Simulation summary

Within band alignment (HSE06, as a correction to r²SCAN+rVV10), the (0 0 1) facet of lithium cadmium indium sulfide LiCd$_{3}$InS$_{5}$ in No. 6 (against: CdS) is found to have a barrier for electrons from CdS by HSE06 of -0.56 eV, a barrier for holes from CdS by HSE06 of 0.44 eV and a limiting barrier from CdS by HSE06 of -0.56 eV.